Calculated properties

With r²SCAN, we obtain for Sb on Si's site near the interface of SiO2 on Si(001) (model 3) (1.2 Å into the amorphous SiO2 from interface 2, at a site bonded to 4 O, Fermi level at the VBM of Si, against rhombohedral Sb and Si) (remark: one site in one model; includes a wider rearrangement of the stack; not checked against measurements) a defect formation energy E_f for q = -1 of 5.71 eV. With r²SCAN+rVV10//rev-vdW-DF2, we obtain for Ni(iPr-dad) adsorbed on Ni/Si-terminated NiSi(010) (axes b < a < c) (iPr-dad: 1,4-diisopropyl-1,4-diazabutadiene) (remark: the same calculation in rev-vdW-DF2 missed its lab check; the surface itself rearranges) an E_f (vs. Ni(s), CH4(g), NH3(g), H2(g)) of 5.48 eV.